Simulation summary

At the LAK on r2SCAN geometries level, InGaZnO4 (R3m) doped with zirconium to 4.9×10²⁰ atoms/cm³ (4% of the zinc sites) (Ga and Zn on separate crystal planes, periodically arranged neutral dopants, cell fixed to the undoped r2SCAN one, spin-orbit interaction omitted) (remark: the same calculation in HSE06 missed its lab check) shows a Fermi level with the valence band maximum set to zero of 3.080 eV, an increase in the optical gap ΔEg,opt of 1.112 eV, a conduction-electron optical mass m_opt of 0.418 mₑ and an unscreened plasma energy ħω_p of 1.80 eV.